Within RPBE//r²SCAN+rVV10, the etch step (*NH)(*O)2SiF + H(g) → (*O)2SiHF + *NH• (H• breaking the Si-N back bond, from the Si side; NH in place of one of the site's O neighbours) on hydroxylated α-cristobalite SiO2(101) surface with a single-silanol density of 4.9 OH/nm² (1.63 nm² cell) (remark: r2SCAN+rVV10 missed its lab check on barriers; semilocal DFT tends to lower or remove radicals' barriers; the product is barely a minimum; the saddle may be that of another motion) is found to have an activation barrier in the reverse direction of 0.03 eV.
Within transition-state theory on RPBE with r²SCAN+rVV10's prefactor, a single Ta adatom at a B step (with a triangular microfacet) of Cu(111) (remark: the same calculation in r2SCAN+rVV10 missed its lab check on barriers; the adatom is metastable, as it's lower once it enters or rearranges the surface; functionals disagree on its spin; only a scale, as the barrier is under 3 kT) is found to have a per-path rate constant for adatom hopping on the terrace at 25 °C of 8.7e+10 s⁻¹, a per-path rate constant for adatom hopping on the terrace at 100 °C of 1.6e+11 s⁻¹, a per-path rate constant for adatom hopping on the terrace at 250 °C of 3e+11 s⁻¹ and a per-path rate constant for adatom hopping on the terrace at 400 °C of 4.3e+11 s⁻¹.
An Au interstitial defect (Au_i) in CoSi2 (Fm-3m) was studied in optB86b-vdW on r²SCAN geometries (remark: not checked against measurements; a lower, disordered structure isn't counted; it pushes an atom of Co off its site), where its Au defect formation energy (reference: elemental bulk Au) equals 1.54 eV.
Within ωB97M-V//r²SCAN+rVV10, H2O adsorbed on bare tetragonal SrTiO3(001) with SrO termination (coverage 0.83 per nm², intact) (remark: the real surface's reconstruction is left out; at best metastable, as a reacted form is lower in r2SCAN+rVV10) is found to have an energy of adsorption, negative when adsorption is favorable of -0.99 eV.